Computed values

r²SCAN gives Th<sub>2</sub>Rh<sub>6</sub>Be in Fm-3m an E<sub>f</sub> of -0.83 eV per atom.